DFT results

ordered Cs0.5K0.5NaTe (P4mm), +2.4% biaxial (110) strain at constant perpendicular cell length; HSE06 (remark: without LO-TO splitting); highest optical phonon frequency at Γ 170 cm^-1
ordered Cs0.5Na0.5LiSnS2 (Cm); r²SCAN (remark: without LO-TO splitting); highest optical phonon frequency at Γ 468 cm^-1